Simulation summary

Within r2SCAN, Sr2AlRhO6 in Fm-3m is found to have a net spin moment of 0.00 μ_B/atom.